Computed values

r2SCAN meta-GGA gives orthorhombic Mg₃ZnS₄(010) surface [Pmn2₁] an ionization potential (IP) of 6.63 eV.

DFT (PBEsol) predicts that trigonal LaHf₆N₉(0001) surface [P3̄1m] has an ionization potential (IP) of 3.04 eV.

r2SCAN+rVV10 gives tetragonal NbReO₆(001) surface [P4̄2₁m] an ionization potential (IP) of 8.38 eV.

r2SCAN meta-GGA predicts that the (100) surface plane of cubic Cu₃VSe₄ (copper vanadium selenide) [P4̄3m] has an ionization potential (IP) of 4.50 eV.

r2SCAN+rVV10 predicts that the (010) surface plane of orthorhombic (CO₂)(SO₂F₂) [Cmm2] has an ionization potential (IP) of 8.53 eV.

r2SCAN meta-GGA gives cubic Mg₃SbN(100) surface [Pm3̄m] an ionization potential (IP) of 4.82 eV.

r2SCAN+rVV10 predicts that the (0001) surface plane of trigonal SnP (tin monophosphide) [P3̄m1] has an ionization potential (IP) of 5.11 eV.

r2SCAN meta-GGA gives hexagonal BaBeGeO₄(101̄0) surface [P6₃] an ionization potential (IP) of 4.94 eV.

r2SCAN meta-GGA predicts that monoclinic NaAu₃Hf₂O₆(100) surface [C2/m] has an ionization potential (IP) of 5.32 eV.

r2SCAN meta-GGA predicts that the (010) surface plane of orthorhombic Rb₂TiO₃ (rubidium metatitanate) [Cmce] has an ionization potential (IP) of 3.98 eV.

r2SCAN+rVV10 predicts that the (100) surface of Ca3CdSe4 [I4/mmm] has an ionization potential (IP) of 5.11 eV.

r2SCAN meta-GGA gives trigonal Gd₄Bi₂O₉(0001) surface [P3̄m1] an ionization potential (IP) of 5.35 eV.

r2SCAN meta-GGA predicts that orthorhombic CaSc₂Te₄(100) surface [Pnma] has an ionization potential (IP) of 4.85 eV.

r2SCAN+rVV10 gives zinc-blende aluminum arsenide(110) surface [F4̄3m] an ionization potential (IP) of 5.63 eV. In the lab, AlAs (F-43m) shows an ionisation energy of 6 eV.

r2SCAN meta-GGA predicts that the (100) surface plane of cubic MgSiF₆ (magnesium fluorosilicate) [Fm3̄m] has an ionization potential (IP) of 9.97 eV.

r2SCAN meta-GGA gives hexagonal MgBe₂N₂(0001) surface [P6₃/mmc] an ionization potential (IP) of 4.70 eV.